Compound & System & Theory & Remark & Shortest bond length Mo-Mo [Å] & Longest bond length Mo-Mo [Å] & Bond length Mo-Mo (to the adsorbate) [Å] & Bond length Mo-Cl (to the adsorbate) [Å] \\
\hline
adsorbate-free Mo(110) & surface Mo atom (bonded to 10 Mo, and to Mo and Cl of the adsorbate; level with the adsorbate-free surface's top heavy atom) beside intact adsorbed MoO2Cl2, adsorbed at an areal density of 0.89/nm² & r²SCAN+rVV10 & partly dissociated, with a bond stretched by over 18%; at best metastable, as a reacted form is lower & 2.63 & 3.13 & 2.39 & 2.59 \\